At the HSEsol level, InAsO3 (Pnma) shows a calculated least direct gap of 3.51 eV, a density of 6.52 g/cm³ and an energy above competing phases of 48 meV/atom.